First-principles data

* BiSbSe2Te (R3m), neutral Te-on-Bi antisite, 35-atom cell, from the pure elements: r²SCAN+D3(BJ) formation enthalpy 1.8 eV